* amorphous HfO2 with 6.7 OH per nm², Cl atom (bonded to In, and to Hf of the surface) of intact adsorbed InCl3, coverage 0.84 per nm²: r2SCAN ΔSCF on r2SCAN+rVV10 geometries (remark: not checked against measurements; one small patch, and a learned potential made the glass) Cl 2p3/2 binding energy minus that of Cl bonded to In in gaseous InCl3 -2.65 eV, Cl 2p3/2 BE shift, initial-state part (reference: Cl bonded to In in gas-phase InCl3) -1.47 eV, final-state term of ΔBE(Cl 2p3/2) vs. gas-phase InCl3 (reference Cl bonded to In) -1.18 eV
* amorphous SiO2 after drying, with 1.4 free OH/nm² and exposed, strained Si centers, Cl atom (in Cl5Ta; bonded to Ta; Cl-Ta 2.26 Å) of reacted TaCl5 (inserted into a surface Si-O bond), adsorption density 0.69 nm⁻²: r2SCAN ΔSCF on r2SCAN+rVV10 geometries (remark: not checked against measurements; one small patch, and a learned potential made the glass; the surface is metastable, as it has a lower form; other products may be lower) core-level Cl 2p3/2 binding-energy shift relative to Cl bonded to Ta in gaseous TaCl5, a mean over 5 such atoms -0.68 eV, ΔEIS(Cl 2p3/2) relative to Cl bonded to Ta in gaseous TaCl5, averaged over 5 such Cl atoms 0.07 eV, final-state effect on the Cl 2p3/2 BE shift, referenced to Cl bonded to Ta in the gas-phase TaCl5 molecule (average of 5 such atoms) -0.75 eV
* Si(100)-(2×1), with one H on each dimer atom, Cl atom (bonded to Nb; Cl-Nb 2.33 Å; one of 4 alike) of intact adsorbed NbCl5, coverage 0.85 per nm²: HSE06 ΔSCF on r2SCAN+rVV10 geometries (remark: not checked against measurements; less sure, as electrons probably drifted into a level that the hole pulls down) core-level Cl 2p3/2 binding-energy shift relative to Cl bonded to Nb in gaseous NbCl5, a mean over 5 such atoms -2.14 eV
* AlN(10-10), with one F on each top Al and one H on each top N, Cl atom (bonded to Al of the surface; accepting an H bond from N) of reacted BCl3 (split into BCl2F (with F from the slab, with no bond to the surface) and Cl (on Al)), adsorption density 1.08 nm⁻²: HSE06 ΔSCF on r2SCAN+rVV10 geometries (remark: not checked against measurements; other products may be lower) Cl 2p3/2 binding energy minus that of Cl bonded to B in gaseous BCl3 -1.77 eV